First-principles data

Within DFT-r2SCAN, tetragonal Ta10Ge5Si in I422 is found to have a D(E) averaged from about 0.4 eV below to about 0.4 eV above E_F of 0.369 states/eV per atom.
Within DFT-PBEsol, Hg substituting for Cu in chalcopyrite CuAlS2 in I-42d (6.25% Hg) (remark: doubtful: the moment doesn't fit the electron count, so bands are partly filled on this k-mesh) is found to have a net spin magnetisation per cell of 0.750 μB and a maximum site-projected spin moment of 0.184 μB.